Simulation summary

r2SCAN meta-GGA gives Nb3TaS8 in R-3m a near-Fermi-level density of states (DOS, window half-width ≈ 0.4 eV) of 0.502 states/eV per atom. optB88-vdW gives substitutional Ta on the Ti site (Ta_Ti) in W6Ti in R-3m (1 of 4 replaced) a near-Fermi-level density of states (DOS, window half-width ≈ 0.4 eV) of 0.436 states/eV per atom. vdW-DF3-opt2 predicts that YScTi2V2Ir4 in C222 has a calculated electronic band gap of 0.00 eV. BEEF-vdW gives Bi substituting for Ti in SnB2TiO6 in R-3 (1 in 4) a total magnetization of the cell of 0.999 Bohr magnetons and a largest local magnetic moment (spin contribution) of 0.366 Bohr magnetons. optB88-vdW gives a neutral vacancy on the Pb sublattice (V_Pb) (site 1 of 4) in Pb4Mg3S3Se4 in R3m (periodic cell with 42 atoms) a calculated max. energy gap near E_F of 0.691 eV and a calculated HOMO-LUMO energy gap ΔE_HL of 0.000 eV. HSE06 hybrid DFT predicts that As substituting for P (site 1 of 2) in La5P4S in C2/m (1 in 12) has a substitution energy of 0.02 eV. HSE06+D3(BJ) gives substitutional Te on the S site (Te_S) (site 4 of 6) in Sn4ZrS6Se4 in P3m1 (1 of 18 replaced) a calculated max. energy gap near E_F of 1.209 eV and a calculated HOMO-LUMO energy gap ΔE_HL of 1.209 eV. DFT (PBEsol) gives the (110) Al3PtFe2 surface in P4/mmm (film thickness 8.2 Å) a surface energy σ of 2.02 J m⁻². HSE06 hybrid DFT predicts that SnAlBaH in P3m1 has an average volume per atom of 24.4 Å3/atom. HSE06 hybrid DFT predicts that the (11-20) surface of HgP2 in P63/mmc (9.9 Å film) (remark: doubtful: this k-mesh is coarse for a metal) has a work function φ of 5.25 eV. HSE06 hybrid DFT predicts that Re substituting for Ca in rock-salt CaO in Fm-3m (1 in 16) (remark: doubtful: the run may have ended in a false, metastable or unconverged electronic or spin state) has a calculated max. energy gap near E_F of 2.379 eV and a calculated HOMO-LUMO energy gap ΔE_HL of 0.263 eV. Measurements on undoped CaO (Fm-3m) find a band gap of 7.03 eV. r²SCAN+D4 gives the (010) Ga4NP2As surface in Cm (film thickness 3.7 Å) an electron affinity χ of 3.33 eV. vdW-DF predicts that Zn substituting for In in PtInF6 in C2/m (1 in 4) (remark: doubtful: it includes the strain energy of another functional's geometry) has a substitution energy of 0.32 eV. mBEEF predicts that Ti3CrAl2C2 in P3m1 has a near-Fermi-level density of states (DOS, window half-width ≈ 0.4 eV) of 0.454 states/eV per atom. HSE06 hybrid DFT gives the (10-10) In3Se surface in R-3m (film thickness 5.7 Å) a calculated electronic band gap of 0.00 eV. PET-MAD-S 1.6 (machine-learned potential) predicts that a neutral vacancy on the vanadium sublattice (v_V) in VSiSb in P4/nmm (relative to the pure elements, supercell of 24 atoms) has a defect formation enthalpy ΔH_f of 2.28 eV.